## MgNiAl₄O₈ (space group R3m, no. 160)
r2SCAN+U results
ab-plane hole mass: 7.3 m₀
hole effective mass along the c axis: 31 m₀

## CaIn2ZrO6 (space group R3)
r2SCAN results
ab-plane hole mass: 5.8 m₀
hole effective mass along the c axis: 5.8 m₀

## AgBi6O4(PO4)4 (space group P-1)
r2SCAN results
hole mass 14° off the a-axis: 5.6 m₀
hole effective mass at 17° from the normal to the ab plane: 12 m₀
effective hole mass at 11 degrees from the direction perpendicular to the a–c plane: 20 m₀

## SrHCl (space group P4/nmm, no. 129)
r2SCAN results
ab-plane hole mass: 6.8 m₀
hole effective mass along the c axis: 18 m₀

## LiNiPaSe₃ (space group P2₁/m, no. 11)
r2SCAN results
hole mass 2° off the a-axis: 5.5 m₀
hole eff. mass (b direction): 5.8 m₀

## C₃H₅N₉O₃ (space group P2₁, no. 4)
r2SCAN+rVV10 results
hole eff. mass (b direction): 28 m₀
mh* (29° from a*): 30 m₀
hole mass mh at 6 degrees from [101̄]: 41 m₀

## SrSn(AsO₄)₂ (space group P3̄, no. 147)
r2SCAN results
ab-plane hole mass: 4.8 m₀
hole effective mass along the c axis: 4.2 m₀

## C₁₀H₁₄N₂O₃ (space group P1̄, no. 2)
r2SCAN+rVV10 results
hole mass mh at 27 degrees from [110]: 2.5 m₀
hole mass mh at 3 degrees from [11̄0]: 7.3 m₀